crystal  case  method  remark  result
Pca2_1 ZrO2 (111) slab in vacuum (5 cation layers)  46 Å² surface cell with 1 N on the positive face and 1 F on the negative, each in place of one O, polar along [001]  r²SCAN+rVV10  not checked against measurements  film-center polar displacement along the bulk polar direction divided by the bulk polar displacement 100 %; magnitude of the in-plane relative cation–anion displacement in the middle of the slab 0.227 Å; relative cation–anion displacement at the centre of the film (positive for cations shifted towards the positive surface) 0.181 Å
Pca2_1 HfO2 (010) slab in vacuum (6 cation layers)  polar axis ∥ c, biaxial strain ε = +1.5%, uncapped  r²SCAN+rVV10  not checked against measurements; it may have no barrier to the lower form; only metastable  film-center polar displacement along the bulk polar direction divided by the bulk polar displacement 113 %; magnitude of the in-plane relative cation–anion displacement in the middle of the slab 0.310 Å; mid-film cation–anion polar displacement (out-of-plane magnitude) 0.000 Å
Pca2_1 Hf0.5Zr0.5O2 (111) slab in vacuum (5 cation layers)  P along c, Hf and Zr ordered on alternate planes, adsorption of 1 × (F⁻ on the positive side, H⁺ on the negative side) per 45 Å²  r²SCAN+rVV10  not checked against measurements  film-center polar displacement along the bulk polar direction divided by the bulk polar displacement 103 %; magnitude of the in-plane relative cation–anion displacement in the middle of the slab 0.241 Å; relative cation–anion displacement at the centre of the film (positive for cations shifted towards the positive surface) 0.177 Å